Q: What does r2SCAN meta-GGA give for H at the (21-31) twin boundary in hcp Ru (one solute atom per 0.93 nm²) (remark: this method missed its lab check)?
A: The minimum segregation energy over all sites, relative to an interstitial site in bulk Ru (negative if bound) is -0.42 eV.